Simulation summary

thermal ALD of NiSi2 on Si-terminated NiSi2(111) from Ni(acac)2, then SiH3CH3, doses: 10 Pa for 2 s then 100 Pa for 10 s, with 5 s purges, acac: acetylacetonate; a mean-field microkinetic model on r²SCAN+rVV10//rev-vdW-DF2 (worse than guessing on published processes) (remark: this model missed its lab check; the model has no sink for the precursor's carbon, so any that stays limits growth; saturation is unsure, as dense layers rebuild the surface; no growth of NiSi2, with solid SiO2 favoured; that may be false, as this functional puts deposition too far uphill); net Ni growth per cycle (100 °C) 0.00 atoms/nm²; net Si growth per cycle (100 °C) 0.00 atoms/nm²; net Ni growth per cycle (300 °C) 0.00 atoms/nm²; net Si growth per cycle (300 °C) 0.00 atoms/nm²; net Ni growth per cycle (400 °C) 0.00 atoms/nm²; net Si growth per cycle (400 °C) 0.00 atoms/nm²